crystal	case	method	remark	result
free-standing (110) slab of polar orthorhombic (Pca21) HfO₂ with 8 cation layers	polar axis c, with 2 H2O taken up on each face per 36 Å² cell	r2SCAN on r2SCAN+rVV10 geometries	the same calculation in r2SCAN+rVV10 missed its lab check	specific surface energy (mean of both faces, relative to the crystal and free H2O at 0 K) 0.08 J m⁻²; average adsorption energy E_ads per H₂O molecule, referenced to the clean slab (negative if favourable) -1.984 eV
a free-standing (111) film of 5 cation layers cut from polar orthorhombic (Pca21) ZrO2	polar axis c, with 1 × (O replaced by N on the positive face and O replaced by F on the negative face) per 46 Å² cell	PBEsol on r2SCAN+rVV10 geometries	not checked against measurements	specific surface energy (mean of both faces, relative to the crystal and free HF and NH3 and H2O at 0 K) 1.29 J m⁻²; energy relative to the bulk monoclinic (P21/c) phase and free HF and NH3 and H2O at 0 K 422.2 meV per cation; E(parent bulk) − E(monoclinic P21/c bulk) 52.3 meV per cation; energy change from the bare film (per pair of charges put on the faces, taking up HF and NH3 and giving off H2O, negative if favorable) 0.024 eV; E_vac at the face with positive polarisation charge referenced to E_vac at the face with negative polarisation charge -0.31 eV
free-standing (11-20) film of 5 cation layers cut from hexagonal (P-3m1) La2O3	indexed on a 3.9 × 3.9 × 6.1 Å cell, bare	PBEsol on r2SCAN+rVV10 geometries	not checked against measurements	specific surface energy (mean of both faces) 1.07 J m⁻²; energy relative to the bulk hexagonal (P-3m1) phase 553.5 meV per cation; size of the vacuum-level shift from one face to the other 0.00 eV
free-standing (011) slab of polar orthorhombic (Pca21) Hf₀.₅Zr₀.₅O₂ with 8 cation layers	polar axis c, Hf and Zr in alternate planes, with 1 × (O replaced by N on the positive face and O replaced by F on the negative face) per 37 Å² cell	one-shot HSE06 on r2SCAN+rVV10 orbitals and geometries	not checked against measurements	specific surface energy (mean of both faces, relative to the crystal and free HF and NH3 and H2O at 0 K) 1.64 J m⁻²; energy relative to the bulk monoclinic (P21/c) phase and free HF and NH3 and H2O at 0 K 545.9 meV per cation; E(parent bulk) − E(monoclinic P21/c bulk) 66.1 meV per cation
a free-standing (11-20) film of 10 cation layers cut from wurtzite (P63mc) GaN	with 1 HCl taken up on each face per 29 Å² cell	r2SCAN+rVV10	not checked against measurements	specific surface energy (mean of both faces, relative to the crystal and free HCl at 0 K) 0.62 J m⁻²; formation energy from bulk wurtzite (P63mc) and free HCl molecules at 0 K 111.5 meV per cation; average adsorption energy E_ads per HCl molecule, referenced to the clean slab (negative if favourable) -2.800 eV
substrate-free alpha-Ga₂O₃ film (R3̄c corundum) with (0001) orientation and 6 layers of cations	indexed on a 5.0 × 5.0 × 13.4 Å cell, with 1 HF taken up on each face per 22 Å² cell	r2SCAN on r2SCAN+rVV10 geometries	not checked against measurements	specific surface energy (mean of both faces, relative to the crystal and free HF at 0 K) 0.14 J m⁻²; energy relative to the bulk β (C2/m) phase and free HF at 0 K 59.5 meV per cation; energy of the crystal that it was cut from relative to the bulk β (C2/m) phase 28.6 meV per cation; average adsorption energy E_ads per HF molecule, referenced to the clean slab (negative if favourable) -1.513 eV